{"compound": "MgTe", "space_group": "Fm-3m", "system": "-2% uniaxial strain along [111]", "method": "r2SCAN+D3(BJ)+SOC", "calculated band gap E_g [eV]": 0.6, "experimental value": "unstrained MgTe (phase not stated): band gap 3.6 eV"}
{"compound": "TaNb7N8", "space_group": "Fmm2", "system": "-1% uniaxial strain along [001]", "method": "PBEsol", "volume per atom [A^3/atom]": 11}
{"compound": "C15 ZrMn₂", "method": "PBE", "crystal density [g/cm3]": 7.731, "average nearest-neighbor distance ⟨d_NN⟩ [Å]": 2.624, "unit cell dimension a [Å]": 7.017, "average nearest-neighbor distance at the 6-coordinate Mn site [Å]": 2.481}
{"compound": "KYHf₂Se₆", "space_group": "Amm2, No. 38", "method": "PET-OMat-S (machine-learned potential)", "volume per atom [A^3/atom]": 29}
{"compound": "Rb₃TaO₈", "space_group": "I-42m, No. 121", "method": "PBE", "remark": "doubtful: it includes the strain energy of another functional's geometry", "E_f [eV/atom]": -1.4}
{"compound": "Al₄PAs₃", "space_group": "Cm, No. 8", "system": "(001) in-plane biaxial strain of -1.5%", "method": "PBEsol", "remark": "without LO-TO splitting", "highest phonon wavenumber at q = 0 (without LO–TO splitting) [cm^-1]": 415}
{"compound": "In₂AlGaN₄", "space_group": "P3m1, No. 156", "system": "-1.6% [11-20] uniaxial strain", "method": "PBEsol", "effective mass of electrons [m_e]": 0.10}
{"compound": "Bi₃AsSeSTe₄", "system": "2D slab, constrained to the Bi₃SbSeSTe₄ lattice", "method": "PBE0@PBE", "calculated band gap E_g [eV]": 1.7}
{"compound": "epsilon-Cu3Sn", "space_group": "Pmmn", "system": "+2.4% biaxial strain in the (001) plane", "method": "r2SCAN+rVV10", "electronic density of states near the Fermi level (within about 0.2 eV) [states/eV per atom]": 0.238, "E_strain [meV atom⁻¹]": 6.654, "mean in-plane stress (negative in compression) [GPa]": 3.183}
{"compound": "NaSr₂LaTi₄O₁₂", "space_group": "P-42m, No. 111", "system": "+1.6% (001) biaxial strain, out-of-plane dimension fixed", "method": "PBE", "average nearest-neighbor distance ⟨d_NN⟩ [Å]": 2.111, "minimum first-shell distance around La [Å]": 2.562, "largest La–ligand distance in the first coordination shell [Å]": 2.934}
{"compound": "Al7GaP4As4", "space_group": "Pmm2", "method": "GFN1-xTB (tight binding)", "G_H [GPa]": 33.61, "isotropic Young's modulus in the Voigt–Reuss–Hill (VRH) scheme [GPa]": 86.66}
{"compound": "InGaSSe", "system": "2D slab, in-plane strain: +0.75%, biaxial", "method": "PBEsol", "remark": "without LO-TO splitting", "highest phonon wavenumber at q = 0 (without LO–TO splitting) [cm^-1]": 304}
{"compound": "InGa3Se3S", "space_group": "P3m1", "method": "PBE+D3(BJ)", "elastic tensor component C13 [GPa]": 11.69, "elastic tensor component C33 [GPa]": 35.35, "elastic tensor component C44 [GPa]": 10.66}
{"compound": "In₈SeSTe₆", "space_group": "Cmm2, No. 35", "system": "pressure: 1 GPa", "method": "r²SCAN", "largest Te–ligand distance in the first coordination shell [Å]": 2.826, "volumetric change [%]": -3.943}
{"compound": "Ba₂GaSbO₆", "space_group": "P4/mmm, No. 123", "method": "PBE", "E_f [eV/atom]": -2.1}
{"compound": "HfZrN2", "space_group": "P-6m2", "system": "+0.8% biaxial strain in the (0001) plane", "method": "PET-OMat-S (machine-learned potential)", "E_strain [meV atom⁻¹]": 2.533, "mean in-plane stress (negative in compression) [GPa]": 4.210}